## tetragonal CdCa<sub>4</sub>O<sub>5</sub> (I4/m)
r2SCAN results
formation enthalpy: -2.8 eV/atom

## hexagonal WSe<sub>2</sub> (P6<sub>3</sub>/mmc)
HSE06+D3 results
formation enthalpy: -0.6 eV/atom
measured: formation enthalpy -190.2 kJ/mol (298.15 K, third-law evaluation of vapour pressures at 1173-1423 K, uncertainty 10 kJ/mol, Knudsen effusion)

## monoclinic TiSc<sub>5</sub>B<sub>8</sub>O<sub>2</sub> (P2/m)
r2SCAN results
formation enthalpy: -1.5 eV/atom

## HfTiN2 (P63/mmc), spin-orbit: if heavy
the bands' velocities (r2SCAN, with PBEsol's spin-orbit correction) results
r2SCAN plasma energy including any spin-orbit correction: 3.34 eV